Simulation summary

## Hg3S2Te (C2), P1 order with 13% unlike pairs
PBEsol+D3(BJ) results
hole mass (harmonic mean over directions): 0.824 m_e

## hexagonal ordered GaSe0.5S0.5 (P63mc, no. 186), ε_[1-100] = +1%, uniaxial
PBE+D3(BJ) results
hole mass (harmonic mean over directions): 0.312 m_e
energy relative to the unstrained cell: 0.580 meV/atom
uniaxial stress, positive in tension: 0.914 GPa

## monoclinic ordered Cd0.25Mg0.5Zn0.25S0.75Se0.25 (Cm, no. 8), (001)-plane biaxial strain: +1.2%
LDA results
hole mass (harmonic mean over directions): 0.414 m_e
energy relative to the unstrained cell: 1.092 meV/atom
mean in-plane stress, positive in tension: 0.695 GPa

## Ca4PBiO (I4mm)
r²SCAN results
hole mass (harmonic mean over directions): 0.333 m_e
shear modulus (Hill average): 38.34 GPa
Young's modulus (Hill average): 92.65 GPa
elastic constant C11: 112.5 GPa
elastic constant C12: 29.88 GPa

## Cs2Te3 (Cmc21)
LDA results
hole mass (harmonic mean over directions): 0.551 m_e

## orthorhombic ordered Mo0.75W0.25S2 (Imm2, no. 44), +1.5% strain along [100], no Poisson relaxation
r²SCAN results
hole mass (harmonic mean over directions): 0.646 m_e

## trigonal Ga6PN5 (P31m, no. 157)
r²SCAN results
hole mass (harmonic mean over directions): 0.435 m_e

## tetragonal ordered Zr0.25Ti0.75O2 (P-4m2, no. 115), at a pressure of 16 GPa
GFN1-xTB (tight binding) results
remark: doubtful
hole mass (harmonic mean over directions): 1.079 m_e

## Cd4S3Te (Cm)
mBJ results
remark: doubtful
hole mass (harmonic mean over directions): 0.505 m_e

## rhombohedral ordered NaTa0.5Nb0.5O3 (R3, no. 146), (0001)-plane biaxial strain: +2%
GGA-PBE results
remark: doubtful
hole mass (harmonic mean over directions): 3.029 m_e

## kalsilite (KAlSiO4) (P63, no. 173), (11-20)-plane biaxial strain: -3%
GGA-PBEsol results
remark: doubtful
hole mass (harmonic mean over directions): 2.038 m_e

## Lu4Ag2LiCuS8 (Cm), -2.25% biaxial strain in the (001) plane
GGA-PBEsol results
hole mass (harmonic mean over directions): 0.525 m_e
mean in-plane stress, positive in tension: -3.017 GPa